DFT results

r²SCAN run on Au3Pd2Ca (Cmmm) finished: magnetic moment = 0.00 μB per atom
r²SCAN run on FeSiB (Cmcm) finished: heat of formation = 0.06 eV per atom
r2SCAN+rVV10 run on MgAg2SiTe4 (I-42m) finished: mass density = 5.24 g cm⁻³, energy above the convex hull of competing phases = 29 meV/atom, cohesive energy = 3.15 eV per atom
strained cells' levels (r2SCAN, without spin-orbit coupling) run on CuIn5Se4S4 (C2), temperature: 600, bands: hse06, carriers: electrons, doping: 19 finished: electron DP constant = 2.7 eV
r2SCAN+rVV10 run on (031)-oriented PtCs2Te2 surface (Immm) finished: surface energy γ = 0.40 J/m2
HSE06, of the electrons alone, at long wavelengths run on AgGaS2O8 (C2/m) finished: double refraction = 0.048, optical index n = 1.615
r²SCAN run on Ho4AsS3 (Pm-3m) finished: K0 = 101 GPa
Boltzmann equation in r2SCAN run on MnMg2F6 (P-31m) (remark: without scattering by spins) finished: lattice thermal conductivity anisotropy ratio κ_max/κ_min at 300 K (BTE, r2SCAN) = 1.28, lattice thermal conductivity along the least conductive direction at 300 K (BTE, r2SCAN) = 6.77 W/m-K, average κL (r2SCAN, 300 K) = 8.01 W/m-K
r2SCAN+rVV10, from the Fermi surface run on Pt5Pd4 (I4/mmm) finished: directionally averaged Drude plasma energy = 6.70 eV
r²SCAN run on NiVP (Pnma) finished: highest magnetic moment on any atom = 1.29 μB, saturation magnetic polarisation Js = 0.00 T, absolute spin polarisation at the Fermi level = 0.00 %, E(lowest non-FM order) − E(FM) = -41 meV per magnetic atom
HSE run on ordered ZnTe0.25S0.75 (R3m) finished: calculated band gap Eg = 1.19 eV
GGA-PBEsol run on Ag2SrLi2 (P4/mmm) finished: volume per atom = 22.5 Å3/atom